Computed values

crystal, symmetry, theory, result
Y2MgIr2, No. 15, r²SCAN, EFG tensor eigenvalue Vzz for Ir -31.0 ×10²¹ V/m²; quadrupole asymmetry parameter for iridium 0.21; abs(CQ) for Ir 611 MHz; highest nuclear quadrupole resonance frequency of iridium 308 MHz
Hf2Nb2Au, I4/mmm, r²SCAN, EFG tensor eigenvalue Vzz for Hf 3.60 ×10²¹ V/m²; abs(CQ) for Hf 293 MHz; highest nuclear quadrupole resonance frequency of hafnium 62.8 MHz
AuRhSe4, C2/m, r²SCAN, EFG tensor eigenvalue Vzz for Au -42.5 ×10²¹ V/m²; quadrupole asymmetry parameter for gold 0.04; abs(CQ) for Au 562 MHz; highest nuclear quadrupole resonance frequency of gold 281 MHz
Y2NiAuGa4, Amm2, r²SCAN, EFG tensor eigenvalue Vzz for Au 11.5 ×10²¹ V/m²; quadrupole asymmetry parameter for gold 0.15
LaRh3PtB, No. 191, r²SCAN, EFG tensor eigenvalue Vzz for Pt -13.3 ×10²¹ V/m²; quadrupole asymmetry parameter for platinum 0.00
Sc6IrAl5, Cmmm, r²SCAN, EFG tensor eigenvalue Vzz for Ir 6.23 ×10²¹ V/m²; quadrupole asymmetry parameter for iridium 0.13; abs(CQ) for Ir 123 MHz; highest nuclear quadrupole resonance frequency of iridium 61.7 MHz
TaRuPdPt, Pmmm, r²SCAN, EFG tensor eigenvalue Vzz for Pt 8.27 ×10²¹ V/m²; quadrupole asymmetry parameter for platinum 0.24
Ge5As2Te8, No. 164, r2SCAN+rVV10, EFG tensor eigenvalue Vzz for As -1.01 ×10²¹ V/m²; abs(CQ) for As 7.60 MHz; highest nuclear quadrupole resonance frequency of arsenic 3.80 MHz
Zr3Ni8Au, P3m1, r²SCAN, EFG tensor eigenvalue Vzz for Au -2.02 ×10²¹ V/m²; quadrupole asymmetry parameter for gold 0.00; abs(CQ) for Au 26.7 MHz; highest nuclear quadrupole resonance frequency of gold 13.3 MHz
Pa4OsRh3, No. 25, r²SCAN, EFG tensor eigenvalue Vzz for Os -28.4 ×10²¹ V/m²; quadrupole asymmetry parameter for osmium 0.60; abs(CQ) for Os 591 MHz; highest nuclear quadrupole resonance frequency of osmium 313 MHz
hcp Au, -, r²SCAN, EFG tensor eigenvalue Vzz for Au 1.74 ×10²¹ V/m²; quadrupole asymmetry parameter for gold 0.00; abs(CQ) for Au 23.0 MHz; highest nuclear quadrupole resonance frequency of gold 11.5 MHz
ZrIrAl5, No. 123, r²SCAN, EFG tensor eigenvalue Vzz for Ir 7.73 ×10²¹ V/m²; quadrupole asymmetry parameter for iridium 0.00
CaYIr, No. 12, r²SCAN, EFG tensor eigenvalue Vzz for Ir 14.3 ×10²¹ V/m²; quadrupole asymmetry parameter for iridium 0.56; abs(CQ) for Ir 283 MHz; highest nuclear quadrupole resonance frequency of iridium 149 MHz
BaIr6In12, No. 166, r²SCAN, EFG tensor eigenvalue Vzz for Ir 4.24 ×10²¹ V/m²; quadrupole asymmetry parameter for iridium 0.72; abs(CQ) for Ir 83.7 MHz; highest nuclear quadrupole resonance frequency of iridium 45.3 MHz
V3AuN, No. 74, r²SCAN, EFG tensor eigenvalue Vzz for Au -11.8 ×10²¹ V/m²; quadrupole asymmetry parameter for gold 0.16; abs(CQ) for Au 156 MHz; highest nuclear quadrupole resonance frequency of gold 78.5 MHz
Mg6Pd2Au, No. 164, r²SCAN, EFG tensor eigenvalue Vzz for Au 3.93 ×10²¹ V/m²; quadrupole asymmetry parameter for gold 0.00
Ba2PdAuSb2, No. 187, r2SCAN+rVV10, EFG tensor eigenvalue Vzz for Au 37.6 ×10²¹ V/m²; quadrupole asymmetry parameter for gold 0.00; abs(CQ) for Au 497 MHz; highest nuclear quadrupole resonance frequency of gold 249 MHz
CaMgPtGa, No. 12, r²SCAN, EFG tensor eigenvalue Vzz for Pt 11.8 ×10²¹ V/m²; quadrupole asymmetry parameter for platinum 0.20
Zr4IrBi2, No. 140, r²SCAN, EFG tensor eigenvalue Vzz for Ir -3.65 ×10²¹ V/m²; quadrupole asymmetry parameter for iridium 0.00
PdPtAgAu, No. 160, r²SCAN, EFG tensor eigenvalue Vzz for Au 6.07 ×10²¹ V/m²; quadrupole asymmetry parameter for gold 0.00; abs(CQ) for Au 80.3 MHz; highest nuclear quadrupole resonance frequency of gold 40.1 MHz
Hf3Ti2Ir3, No. 193, r²SCAN, EFG tensor eigenvalue Vzz for Hf -7.03 ×10²¹ V/m²; abs(CQ) for Hf 573 MHz; highest nuclear quadrupole resonance frequency of hafnium 110 MHz
Sc3HfIr12, No. 123, r²SCAN, EFG tensor eigenvalue Vzz for Hf -0.88 ×10²¹ V/m²; abs(CQ) for Hf 71.9 MHz; highest nuclear quadrupole resonance frequency of hafnium 15.4 MHz
SrMg4Pt2, No. 136, r²SCAN, EFG tensor eigenvalue Vzz for Pt 14.7 ×10²¹ V/m²; quadrupole asymmetry parameter for platinum 0.89
PdPt2Cu5, No. 139, r²SCAN, EFG tensor eigenvalue Vzz for Pt 5.05 ×10²¹ V/m²; quadrupole asymmetry parameter for platinum 0.72